DFT results

Q: What does GGA-PBE give for orthorhombic ordered Hf0.75Zr0.25O2 [Pmm2]?
A: The calculated VBM–CBM gap is 4.43 eV.

Task: estimate the r2SCAN meta-GGA result for cubic ThO2 (ε_biax = -1% in the (001) plane).
Answer: lowest optical phonon frequency at Γ (imaginary shown as negative) 280.2 cm⁻¹, ε∞ (isotropic average) 4.519, polarization-averaged long-wavelength refractive index 2.126 and birefringence Δn (ne − no) 0.017
Experiment gives unstrained ThO2 (Fm-3m) an electronic permittivity of 4.3 (square of refractive index above lattice frequencies) and a refractive index of 2.1113 (at 589 nm).

Q: What does SevenNet-l3i5 (machine-learned potential) give for hexagonal Al2Nb [P6/mmm] (lattice fixed to that of Al2Mo) (remark: without LO-TO splitting)?
A: The top zone-centre optical mode is 437 cm⁻¹.

Task: estimate the GGA-PBE result for tetragonal ordered SnS0.5Te0.5 [P4/mmm] (pressure: 1 GPa).
Answer: dilatation ΔV/V -2.093 %

Task: estimate the HSE06@PBE result for tetragonal SrHfO3 [I4/mcm].
Answer: calculated VBM–CBM gap 5.84 eV
When SrHfO3 (cubic perovskite, Pm-3m) is measured, the band gap is 6.1 eV.

Q: What does GGA-PBE give for trigonal BeZnS2 [P3m1] (ε_biax = +1.5% in the (0001) plane)?
A: The calculated VBM–CBM gap is 3.10 eV.

Task: estimate the GGA-PBEsol result for trigonal ordered Ga0.75Al0.25As [P3m1] (-1.5% strain applied along the [0001] axis).
Answer: calculated VBM–CBM gap 0.58 eV
Experimentally, Ga0.75Al0.25As (alloy, F-43m) has a band gap of 1.81 eV (film, 300 K, direct, reflectivity).

Q: What does GGA-PBE give for rhombohedral RuCo4Si10 [R-3m] (-3% strain applied along the [0001] axis)?
A: The average transverse strain is 1.093 %.

Q: What does GGA-PBE give for orthorhombic Pb2SnTiO6 [Pmm2] ((001) biaxial strain, ε∥ = +1.6%, ε⊥ = 0)?
A: The E_strain is 5.113 meV per atom and the mean in-plane stress σ∥ (positive = tensile) is 3.672 GPa.

Task: estimate the PBE+U result for rhombohedral Ni6CrO8 [R-3m].
Answer: net spin moment 0.13 μB/atom

Task: estimate the GW (G0W0 from PBEsol) result for alpha-WO3 [P4/nmm].
Answer: calculated minimum direct energy gap 1.217 eV
As measured, WO3 (P21/c) has a smallest direct gap of 3.5 eV (direct optical gap, photoelectrochemical).

Q: What does r²SCAN+rVV10 give for a 2D form of TaMoTe4 (+2% in-plane biaxial strain)?
A: The mean density of states in a window of roughly ±0.2 eV centred on EF is 0.663 states/eV per atom.

Task: estimate the GGA-PBE result for orthorhombic CaMgMn [Pnma].
Answer: net spin moment 1.27 μB/atom

Q: What does GGA-PBE give for orthorhombic WMoSiN [Pmm2]?
A: The volume is 13.0 Å^3/atom.

Task: estimate the AM05 result for Fe2RuPb [Fm-3m].
Answer: net spin moment 1.48 μB/atom

Task: estimate the GGA-PBEsol result for MnSeO4 [Cmcm] (spins ferromagnetic).
Answer: formation energy from the elements -0.97 eV/atom